Calculated properties

According to rev-vdW-DF2, the fluorine atom adsorbed on the Al/Ir termination of IrAl(110) (2.0 F atoms/nm², most stable site) (remark: has an imaginary mode, so a lower structure may lie near) has an imaginary vibrational frequency of F in the fixed host (lowest of three modes) of 108 cm⁻¹, a vibrational wavenumber of F in the frozen host (intermediate mode of three) of 34 cm^-1 and a F vib. freq. (fixed host, max. of 3 modes) of 564 cm^-1.